gallium nitride, phosphorus–germanium complex (P_N–Ge_Ga), defect charge +1, Cs point symmetry | RPBE at r²SCAN's lattice | bond length P-Ge (at the defect) 2.176 Å